Crystal  Case  Functional  Remark  Result
gas-phase ion-pair formation e⁻ + WO2(OH)(OtBu) → WO2(OH)⁻ + OtBu⁺ (rearranged) + e⁻  -  ωB97M-V//ωB97X-D3(BJ)  not checked against measurements  thermochemical threshold at 0 K 8.41 eV
a free-standing (110) film of 4 cation layers cut from anatase (I41/amd) TiO2  bare  r2SCAN+rVV10  not checked against measurements  longitudinal surface stress along the 5.34 Å edge of the surface cell (negative if compressive) -1.78 N/m; surface stress perpendicular to the 5.34 Å cell edge (tensile positive) 0.37 N/m; magnitude of the surface shear stress along the 5.34 Å cell edge 0.47 N/m
gaseous SiH2(NMe3)  name: dihydrido(trimethylamine)silicon  CCSD(T)//ωB97X-D3(BJ)  not checked against measurements; the ion is at best metastable  negative-ion vertical detachment energy (ion made up of loosely held fragments) 1.20 eV
gas-phase CH3CH2I activation by Mo(CO)5 through oxidative addition to yield Mo(C2H5)I(CO)5  -  ωB97X-D3(BJ)  a species has a lower, rearranged form  Hirshfeld charge of the molybdenum atom in the product 0.25 e